First-principles data

amorphous InGaZnO4, H on metal at an O vacancy holding two H (charge 0) | HSE06 on r²SCAN geometries (remark: such values missed their lab check, which had only other elements; a learned potential made the glass; some sites aren't minima in HSE06; some sites include a lasting rearrangement of the glass) | mean magnitude of the ²H quadrupolar coupling constant C_Q over 30 sites: 0.065 MHz | min abs(C_Q) for ²H over 30 sites: 0.033 MHz | magnitude of the ²H NQCC C_Q, highest of 30 sites: 0.105 MHz | 1σ variation over 30 sites in the unsigned ²H NMR quadrupolar coupling C_Q: 0.020 MHz | size of the quadrupole coupling C_Q of ²H (mean over the 6 sites where it's bonded to 1 Ga and 1 Zn): 0.079 MHz | size of the quadrupole coupling C_Q of ²H (mean over the 5 sites where it's bonded to 2 In): 0.053 MHz
the gas-phase dissociative ionization e⁻ + AlH2(SiMe3) → AlH2⁺ + SiMe3 + 2 e⁻ | r²SCAN-D4//ωB97X-D3(BJ) (remark: not checked against measurements) | E_th (thermochemical, 0 K): 9.96 eV
CH3C(C)CH* dissociation into CH3CC* and CH* on the Al/Co-terminated CoAl(110) surface | harmonic transition-state theory on r²SCAN+rVV10//rev-vdW-DF2 (remark: the same calculation in rev-vdW-DF2 missed its lab check on barriers; the slab's lower magnetic state isn't used) | log10 of the forward rate constant in s⁻¹ at 200 °C: 6.8 | log10 of the forward rate constant in s⁻¹ at 300 °C: 7.9 | log10 of the forward rate constant in s⁻¹ at 400 °C: 8.6 | 300 °C reverse rate constant per site at unit coverages, log10(k/s⁻¹): 1.6
adsorbate-free Mo (110) facet, Cl atom (in Cl4Mo; bonded to Mo, and to 3 Mo of the surface; one of 2 alike) of the adsorbed product of the step MoCl5 → MoCl4* + Cl*, coverage 0.89 per nm² | r²SCAN on r²SCAN+rVV10 geometries (remark: the product may have lower forms) | Bader atomic charge q(Cl) in the electronic ground state: -0.64 e | Bader charge on Cl in the core-hole state, including the charge of the hole: -0.10 e | ΔN_Bader of the adsorbate (core-hole state minus ground state, overestimates charge transfer): 0.62 | range (max − min) of Cl 2p3/2 shifts over like atoms in the initial-state approximation: 0.07 eV
gas-phase NCO⁺ formation via e⁻ + SeH(NCO) → SeH + NCO⁺ + 2e⁻ | r²SCAN-D4//ωB97X-D3(BJ) (remark: not checked against measurements) | E_th (thermochemical, 0 K): 14.14 eV
Hf in place of one Si atom 0.6 Å below the Ni-terminated δ-Ni2Si(100) surface, axes b < a < c | rev-vdW-DF2 (remark: this method missed its lab check on pure metals; the clean slab may be magnetic) | substitutional energy of Hf at the Si site (μ_Hf and μ_Si from the pure solids): 0.94 eV
H-covered InN(0001)-2×2 with N adatoms, reaction GaCH3(g) → GaCH3* (adsorption of a growth species), 1.30 nm² cell | r²SCAN+rVV10 (remark: not checked against measurements; a bond of the slab itself opens) | energy change on adsorption ΔE: -2.64 eV
phosphosilicate glass (PSG) with P:Si = 1:8 (Si32P4O74 model), reaction P-O + NH3 → P-NH2 + H-O of one molecule with one P-O bond, lowest found in a search over such bonds | r²SCAN+rVV10 (remark: this method missed its lab check on reaction energies; the glass is a bond-switching model) | reaction energy ΔE referenced to the isolated molecule and the bare glass, negative if favorable: -0.55 eV
the gas-phase dissociation Ir(NMe2)2⁺ → Ir(NMe2)⁺ + NMe2 | ωB97M-V//ωB97X-D3(BJ) (remark: not checked against measurements; a ground state's spin is unsure) | dissociation energy (T = 0 K): 3.44 eV
monoclinic HfO2 (P21/c), Mg on Hf's site next to a vacancy of O, charge -1, spin 1/2, on the O site with 3 Hf at a mean 2.08 Å, about C1 symmetry, nucleus: Mg with 6 O at 2.03 to 2.33 Å, part of the defect, 4.15 Å from the atom with the most spin | DD-PBE0 on HSE06 geometries (remark: the isotropic part lacks core polarization) | A_iso(²⁵Mg): -3.71 MHz | b(²⁵Mg) = (A∥ − a)/2: -0.47 MHz
interface model of monoclinic HfO2(001) on a-SiO2, Si atom (bonded to 4 O at 1.61 to 1.68 Å; 3.3 Å from the defect's centre; 0.6 Å into the amorphous SiO2 from the interface) at an O vacancy with added 2 H (charge +4; 0.9 Å into the amorphous SiO2 from the interface) in a stack | PBEsol ΔSCF on HSE06 geometries (remark: atoms' shifts narrowly missed their lab check; one small model of the interface; includes a wider rearrangement of the stack; atoms move off their sites; the passivant doesn't stay bonded at the defect; the defect has rebonded away from its first site; the frozen core made Si's shifts 12% too large in test molecules) | ΔBE (Si 2p, same atom, with defect minus without): 0.45 eV | initial-state Si 2p binding energy shift relative to the same atom in the defect-free structure: 0.44 eV | final-state (screening) contribution to the Si 2p binding energy shift relative to the same atom in the defect-free structure: 0.01 eV
AlH2F adsorbed on Al-terminated RuAl(100) | r²SCAN+rVV10//rev-vdW-DF2 (remark: the same calculation in rev-vdW-DF2 missed its lab check on binding energies) | adsorption Gibbs free energy ΔG_ads(T, p) at T = 200 °C and p = 10 Pa, harmonic approximation: -1.32 eV | adsorption Gibbs free energy ΔG_ads(T, p) at T = 300 °C and p = 10 Pa, harmonic approximation: -1.05 eV | adsorption Gibbs free energy ΔG_ads(T, p) at T = 400 °C and p = 10 Pa, harmonic approximation: -0.79 eV